{"formula": "BaMnFeP2", "sg": "I-4m2", "case": "(100) surface plane, slab thickness = 7.6 Å", "xc": "r2SCAN", "density of states N(E) averaged over approximately EF ± 0.2 eV [states/eV per atom]": 0.390, "spin polarization near the Fermi level [%]": 52.36, "largest on-site spin moment [μB]": 3.147}
{"formula": "In2TeSe", "sg": "Cm", "xc": "r²SCAN+D3(BJ)", "remark": "doubtful: it relaxed to a cell whose proportions differ from the given one's by over 8%", "calculated smallest direct gap [eV]": 1.209}
{"formula": "Rb2Se5", "sg": "C2/m", "case": "(010) surface plane, slab thickness = 12.7 Å", "xc": "HSE12", "calculated smallest direct gap [eV]": 1.880}
{"formula": "MgYPd2", "sg": "P4/mmm", "case": "(110) surface plane, slab thickness = 7.1 Å", "xc": "r²SCAN+D3(BJ)", "workfunction [eV]": 3.62}
{"formula": "TiTaW2", "sg": "F-43m", "case": "(110) surface plane, slab thickness = 6.7 Å", "xc": "AM05", "workfunction [eV]": 4.28}
{"formula": "Sr2CuO3", "sg": "Immm", "case": "Ga substituting for Cu, 1/5 substitution", "xc": "PET-OMAD-S (machine-learned potential)", "ΔE_sub [eV]": -1.33}
{"formula": "VZn8", "sg": "I4/mmm", "xc": "AM05", "density of states N(E) averaged over approximately EF ± 0.4 eV [states/eV per atom]": 0.521, "spin polarization near the Fermi level [%]": 16.00, "largest on-site spin moment [μB]": 1.028}
{"formula": "Hf4Zr4CN", "sg": "C2/m", "xc": "HSE06", "density of states N(E) averaged over approximately EF ± 0.4 eV [states/eV per atom]": 0.633, "Hf2Zr2N–Hf2Zr2C mixing energy (P-3m1 endmembers as reference) [meV atom⁻¹]": -9.140}